Simulation summary

* a Ga vacancy near the interface of HfO2 on GaAs(110), 3.3 Å into the GaAs from interface 2, the lower (110) face of GaAs against HfO2, at a site bonded to 4 As, Fermi level at the VBM of GaAs, against α-Ga: DFT (r2SCAN) (remark: one site in one model; a broken-symmetry spin state; not checked against measurements) formation energy (charge -1) 3.43 eV
* H_i in a-Al-Sn-Zn-O (Al:Sn:Zn = 1:2:4), mean of 5 sites, hydroxyl O bonded to 1 Sn + 2 Zn, E$_{F}$ = E$_{CBM}$, relative to ½H$_{2}$: hybrid DFT (HSE06) (remark: a learned potential made the glass; not checked against measurements) formation energy (charge +1) -0.40 eV